Computed values

compound, symmetry, system, functional, ΔEf [eV]
Cs5Cl3Br2, Cmmm, "neutral Br-on-Cl antisite (site 2 of 2), 30-atom cell, from the pure elements", MACE-MPA-0 (machine-learned potential), 0.26